Calculated properties

Task: estimate the r2SCAN result for a (2-1-14) slab of trigonal Cr2S3 (3 S termination above 4 Cr).
Answer: outward relaxation of surface S atoms relative to the slab center 0.01 Å

Task: estimate the r2SCAN result for the (10-10) surface of C14 YMg2 (space group P63/mmc) (ending in Y2Mg over 2 Mg).
Answer: outward relaxation of surface Y atoms relative to the slab center -0.21 Å and outward relaxation of surface Mg atoms relative to the slab center 0.10 Å